Calculated properties

DFT-r2SCAN gives a MgZr3(10-10) slab (R-3m, #166) (film thickness 9.1 Å) a N(E) within ~0.2 eV of EF of 1.125 states/eV per atom.
WC predicts that a BaAu2GaAl(100) slab (I-4m2, #119) (film thickness 4.5 Å) has a N(E) within ~0.2 eV of EF of 0.985 states/eV per atom.
DFT-r2SCAN gives the (100) surface of FeIr2Rh (I-4m2) (5.6 Å film) a N(E) within ~0.2 eV of EF of 1.128 states/eV per atom, a spin polarization near EF of -12.03 % and a maximum spin magnetic moment on a single atom of 3.369 μB.
DFT-r2SCAN gives Hf2TiN2 (C2/m, #12) a N(E) within ~0.2 eV of EF of 0.391 states/eV per atom.
DFT-PBEsol gives the (110) surface of MnFe3 (P4/mmm) (7.8 Å film) a N(E) within ~0.2 eV of EF of 1.179 states/eV per atom, a spin polarization near EF of 18.57 % and a maximum spin magnetic moment on a single atom of 2.467 μB.
DFT-r2SCAN predicts that an Y2Pd6B(10-11) slab (R-3m, #166) (film thickness 9.7 Å) (remark: doubtful) has a N(E) within ~0.2 eV of EF of 0.317 states/eV per atom.
DFT (LDA) predicts that a Fe6CoPt2Ni(110) slab (P4mm, #99) (film thickness 7.7 Å) has a N(E) within ~0.2 eV of EF of 1.015 states/eV per atom, a spin polarization near EF of -53.82 % and a maximum spin magnetic moment on a single atom of 3.150 μB.
DFT-PBEsol gives WTiSiC3 (P3m1, #156) a N(E) within ~0.2 eV of EF of 0.377 states/eV per atom, a second-order elastic constant C11 of 342.3 GPa, a second-order elastic constant C12 of 145.6 GPa, a second-order elastic constant C13 of 131.9 GPa, a second-order elastic constant C33 of 400.8 GPa and a second-order elastic constant C44 of -4.93 GPa.
OFR2 predicts that In3SbTe2 (Immm) has a N(E) within ~0.2 eV of EF of 0.299 states/eV per atom.
DFT-HSE06 gives a (11-20)-oriented film of Ir2CoAl (≈8 Å thick, Al → Cu substitution at the outermost Al sites) a N(E) within ~0.2 eV of EF of 0.397 states/eV per atom, a spin polarization near EF of 15.52 % and a maximum spin magnetic moment on a single atom of 2.227 μB.
DFT-HSE06 predicts that a Co5Al(10-10) slab (P-62m, #189) (film thickness 11.2 Å) (remark: doubtful: the cells may be in different spin or electronic states, so their differences needn't come from the stated change) has a N(E) within ~0.2 eV of EF of 0.202 states/eV per atom, a spin polarization near EF of 14.79 % and a maximum spin magnetic moment on a single atom of 2.019 μB.
DFT-HSE06 predicts that a CrPtNi3(010) slab (C2/m, #12) (film thickness 3.6 Å) has a N(E) within ~0.2 eV of EF of 0.689 states/eV per atom.
DFT-PBEsol predicts that a MnFeHfSi2(100) slab (I-4m2, #119) (film thickness 7.4 Å) has a N(E) within ~0.2 eV of EF of 0.843 states/eV per atom, a spin polarization near EF of -9.82 % and a maximum spin magnetic moment on a single atom of 2.708 μB.
DFT-r2SCAN predicts that ordered Hf0.75Zr0.25Fe (P4/mmm, #123) (remark: doubtful) has a N(E) within ~0.2 eV of EF of 0.223 states/eV per atom.
DFT-PBEsol predicts that a La3Al4Ge2(010) slab (C2/m, #12) (film thickness 8.6 Å) has a N(E) within ~0.2 eV of EF of 0.646 states/eV per atom.
r2SCAN+D3(BJ) gives a nanosheet of Nb2CSe2 (R-3m, #166) (3-layer-thick film) a N(E) within ~0.2 eV of EF of 0.229 states/eV per atom.
DFT-HSE06 gives a MnAl2(010) slab (Fddd, #70) (film thickness 3.9 Å) a N(E) within ~0.2 eV of EF of 0.459 states/eV per atom, a spin polarization near EF of -55.08 % and a maximum spin magnetic moment on a single atom of 3.784 μB.
DFT-r2SCAN predicts that Au7CuAl2 (I4/mmm, #139) has a N(E) within ~0.2 eV of EF of 0.282 states/eV per atom.
DFT-r2SCAN predicts that Sc5GeS4 (I4/m, #87) has a N(E) within ~0.2 eV of EF of 0.437 states/eV per atom.
DFT-r2SCAN predicts that a (110)-oriented film of TiRh2Al3 (≈8-Å-thick layer with the outermost Al substituted by Co, indices in the ordered crystal's lattice basis) (remark: doubtful) has a N(E) within ~0.2 eV of EF of 0.755 states/eV per atom, a spin polarization near EF of -32.34 % and a maximum spin magnetic moment on a single atom of 2.237 μB.
rev-vdW-DF2 predicts that a RhSn2(101) slab (I4/mcm, #140) (film thickness 4.2 Å) has a N(E) within ~0.2 eV of EF of 0.658 states/eV per atom.
AM05 gives RuRhPt2Al4 (P4mm, #99) a N(E) within ~0.2 eV of EF of 0.276 states/eV per atom.
DFT-PBEsol gives ordered Hf0.5Zr0.5Ga (I-4m2, #119) a N(E) within ~0.2 eV of EF of 0.519 states/eV per atom, a Voigt–Reuss–Hill shear modulus of 82.25 GPa, a Young's modulus (Voigt–Reuss–Hill average) of 203.6 GPa, a second-order elastic constant C11 of 208.9 GPa, a second-order elastic constant C12 of 97.58 GPa and a second-order elastic constant C13 of 66.85 GPa.
r2SCAN+SOC predicts that the (100) surface of MgLa2Y (C2/m) (13.1 Å film) has a N(E) within ~0.2 eV of EF of 1.197 states/eV per atom.
DFT-PBEsol gives MnFe4PtNi2 (Cm) a N(E) within ~0.2 eV of EF of 0.996 states/eV per atom, a spin polarization near EF of -43.25 %, a Voigt–Reuss–Hill shear modulus of 58.19 GPa, a Young's modulus (Voigt–Reuss–Hill average) of 157.9 GPa, a maximum spin magnetic moment on a single atom of 3.065 μB and a VRH Poisson's ratio of 0.357.
DFT-PBEsol gives an AuCrTe2(11-20) slab (R-3m, #166) (film thickness 5.9 Å) a N(E) within ~0.2 eV of EF of 0.322 states/eV per atom, a spin polarization near EF of 89.26 % and a maximum spin magnetic moment on a single atom of 3.297 μB.
MVS gives a ScNbSi(100) slab (P4/nmm, #129) (film thickness 5.8 Å) (remark: doubtful) a N(E) within ~0.2 eV of EF of 1.074 states/eV per atom.
DFT-PBEsol predicts that a LaRhPdSbAs(100) slab (P4/nmm, #129) (film thickness 17.9 Å) has a N(E) within ~0.2 eV of EF of 0.537 states/eV per atom.
DFT-PBEsol predicts that Ti2WRu (P4/mmm, #123) has a N(E) within ~0.2 eV of EF of 0.754 states/eV per atom, a mean carrier speed at the Fermi energy of 5.173 10⁵ m/s, a Voigt–Reuss–Hill shear modulus of 93.12 GPa, a Young's modulus (Voigt–Reuss–Hill average) of 244.7 GPa, a second-order elastic constant C11 of 347.3 GPa and a second-order elastic constant C12 of 166.8 GPa.
DFT (LDA) predicts that Mg3RhPt2In3 (P-62m, #189) has a N(E) within ~0.2 eV of EF of 0.496 states/eV per atom.
HSE12 predicts that the (110) surface of Hf2FeCu (P4/mmm) (6.6 Å film) (remark: doubtful) has a N(E) within ~0.2 eV of EF of 0.489 states/eV per atom.
DFT-HSE06 gives ZrAu (P4/nmm, #129) a N(E) within ~0.2 eV of EF of 0.420 states/eV per atom and a mean carrier speed at the Fermi energy of 5.878 10⁵ m/s.